We ran r²SCAN+rVV10 on PdBa₂Cs₆ (P-3m1) and found that its shear modulus G is 1 GPa and its E is 3 GPa.

We ran r2SCAN on Ni₄MnHo₃Sb₄ (P-43m) and found that its shear modulus G is 58 GPa and its E is 145 GPa.

We ran r2SCAN on Ir₄BaSi₄ (I4/m) and found that its shear modulus G is 62 GPa and its E is 165 GPa.

We ran r2SCAN on TaYN₂ (P6₃/mmc) and found that its shear modulus G is 175 GPa and its E is 429 GPa.